DFT results

Crystal  Space group  Case  Method  Remark  net magnetic moment of the simulation cell (spin only) [μ_B]  Maximum local spin moment [μ_B]
cubic SnOS  P213  point defect Sc_Sn, 1 out of 8  revTPSS  doubtful: the moment doesn't fit the electron count, so bands are partly filled on this k-mesh  0.588  0.043
monoclinic CoV2O6  C2/m  point defect Mo_V, 1 out of 6  PBEsol+U  -  8  2.628
SnZrGe2Si2N8  Pm  Al substituting for Ge (site 1 of 2), 1 in 6  DFT-PBE  doubtful: the moment doesn't fit the electron count, so bands are partly filled on this k-mesh  0.778  0.145
trigonal WMoSe2Te2  P3m1  point defect Bi_Se (site 1 of 4), 1 out of 16  r²SCAN+rVV10  doubtful: the moment doesn't fit the electron count, so bands are partly filled on this k-mesh  0.626  0.145